[DFT-PBEsol] Ge8SiSn (Cm, no. 8): lattice constant a = 13.44 Å, lattice constant b = 4.060 Å, lattice constant c = 9.925 Å, density = 5.130 g/cm³, mean distance to the nearest neighbour = 2.450 Å, β of the conventional cell = 119.5 °
[revPBE+D3(BJ)] hcp Ag (P63/mmc), -3% biaxial strain in the (0001) plane, other dimensions held (remark: without LO-TO splitting): highest zone-center phonon frequency = 216 cm⁻¹
[HSE06@PBE] GeO6Si2 (C222, no. 21), +3% uniaxial strain along [010], other dimensions held: computed smallest direct gap = 6.219 eV
[DFT (LDA)] FeCo2Ni3 (C2/m), at 5 GPa: net magnetic moment = 1.3 μB per atom
[DFT-PBE] AlGaP2 (Cm, no. 8): mean distance from the P site to its 4 nearest neighbours = 2.385 Å
[DFT-r2SCAN] GaN2Y (R-3m, no. 166): static dielectric constant = 55
[DFT-PBE] RbLiTa2O6 (R32), on the lattice of KLiTa2O6: mean electron effective mass = 0.48 electron masses
[DFT-PBEsol] CdHgW2O8 (P2): volume = 13 Å³ per atom